First-principles data

| compound | space group | functional | heat of formation [eV per atom] |
|---|---|---|---|
| ScNb2Ru3 | P4/mmm | OFR2 | -0.42 |
| Ta2CuAl | I4/mmm, no. 139 | SCAN | -0.15 |